DFT results

LiNiFeF$_{6}$ (Cm, #8) was studied in DFT-PBE, where its formation energy per atom equals -2.18 eV atom⁻¹.
Within DFT-r2SCAN, Mg$_{3}$SbAs (P3m1, #156) is found to have a formation energy per atom of -0.61 eV atom⁻¹.
YbCoC$_{2}$ (Amm2, #38) was studied in the free ion's multiplets, where its effective paramagnetic moment μ$_{eff}$ of the isolated f-electron ion at 300 K equals 4.5 Bohr magnetons.
MnCrI5 (I-4) was studied in r2SCAN+U, where its formation energy per atom equals -0.54 eV atom⁻¹.
RbScO2 (R-3m) was studied in DFT-PBE, where its magnetic moment per atom equals 0.00 μB/atom.
vacancy-ordered double perovskite caesium titanium bromide was studied in G₀W₀@r2SCAN, where its computed E$_{g}$,dir − E$_{g}$ (G0W0, no excitonic effects) equals 0.02 eV.
Within r2SCAN+U, lithium chromite (P6$_{3}$mc, #186) is found to have a formation energy per atom of -2.39 eV atom⁻¹.
Within r2SCAN, calibrated, Ca2FeTaO6 (R3) (element: Fe) is found to have a Fe-57 chemical isomer shift of 0.50 mm/s.
Within r2SCAN+U, NaBaFeIrO6 (R3) is found to have a formation energy per atom of -1.74 eV atom⁻¹.
CsAuS$_{3}$ (C2/c, #15) was studied in r2SCAN+rVV10, where its density equals 5.03 g cm⁻³ and its cohesive energy equals 3.34 eV atom⁻¹.
Within DFT-r2SCAN, Ge$_{2}$O$_{3}$ (R$\bar{3}$c, #167) is found to have an average volume per atom of 16.9 Å^3/atom.
Within HSEsol, Cu$_{2}$BH$_{3}$S$_{4}$ (P1, #1) is found to have a formation energy per atom of -0.35 eV atom⁻¹.